Computed values

At the r²SCAN level, MgRuIrO6 [P-31c] shows a closest Ir–O contact distance of 1.95 angstrom, a closest Ru–O contact distance of 1.95 angstrom and a closest Mg–O contact distance of 2.01 angstrom.
At the r²SCAN level, W2FeNi6 [C2/m] shows a closest W–Ni contact distance of 2.49 angstrom, a closest W–Fe contact distance of 2.50 angstrom and a smallest nickel–nickel separation d_min of 2.52 angstrom.
According to r²SCAN, HfRh3Zn2 [P-3m1] has a closest Rh–Zn contact distance of 2.58 angstrom and a closest Hf–Rh contact distance of 2.64 angstrom.
At the r2SCAN+rVV10 level, C2H3AgN4 [C2/c] shows a closest C–H contact distance of 1.09 angstrom, a smallest nitrogen–nitrogen separation d_min of 1.30 angstrom, a closest C–N contact distance of 1.33 angstrom and a closest Ag–N contact distance of 2.21 angstrom.
According to r²SCAN, LaNiAs [I4_1md] has a closest Ni–As contact distance of 2.38 angstrom and a closest La–Ni contact distance of 3.13 angstrom.
At the r2SCAN+rVV10 level, CsRb3Na2I6 [C2/m] shows a closest Na–I contact distance of 3.24 angstrom, a closest Rb–I contact distance of 3.49 angstrom and a closest Cs–I contact distance of 3.66 angstrom.
At the r²SCAN level, NaMg2TcN4 [Pmn21] shows a closest Tc–N contact distance of 1.79 angstrom, a closest Mg–N contact distance of 2.07 angstrom and a closest Na–N contact distance of 2.35 angstrom.
According to r2SCAN+rVV10, C4H10N4O2 [P-1] has a closest H–N contact distance of 1.01 angstrom, a closest C–H contact distance of 1.09 angstrom and a closest C–O contact distance of 1.25 angstrom.
According to r²SCAN, BaPd2Au10 [Fmmm] has a closest Pd–Au contact distance of 2.74 angstrom, a smallest gold–gold separation d_min of 2.77 angstrom and a closest Ba–Au contact distance of 3.27 angstrom.
According to r²SCAN, GdInTeO6 [P312] has a closest Te–O contact distance of 1.93 angstrom, a closest In–O contact distance of 2.16 angstrom and a closest Gd–O contact distance of 2.34 angstrom.
At the r²SCAN level, Ti2PTe [R3m] shows a closest Ti–P contact distance of 2.44 angstrom and a closest Ti–Te contact distance of 2.85 angstrom.
At the r2SCAN+U+rVV10 level, Sn2WF8 [C2/m] shows a closest W–F contact distance of 1.95 angstrom and a closest Sn–F contact distance of 2.09 angstrom.